crystal, symmetry, lab value, method, thermal expansion along c at 300 K by HSE06 [10⁻⁶/K]
NiF₂, Pbcn, "NiF2 (rutile, P42/mnm): linear thermal expansion coefficient 9 10⁻⁶/K (along c, 298 K)", "hybrid HSE06, quasi-harmonic to first order", 8.2